Computed values

Formula  Space group  Theory  Result
O6SrTi2Zr  P4/mmm, #123  PBEsol  average DOS within approximately ±0.2 eV of the Fermi level 0.482 states/eV per atom
Pt2RhTe6  C2/m, #12  PBE  average DOS within approximately ±0.2 eV of the Fermi level 0.249 states/eV per atom
CNbSiV  R3m, #160  LAK  average DOS within approximately ±0.2 eV of the Fermi level 0.881 states/eV per atom; average electron speed at the Fermi level 3.535 10⁵ m/s
Au4BN2Cl  P4/mmm  r2SCAN  average DOS within approximately ±0.2 eV of the Fermi level 0.147 states/eV per atom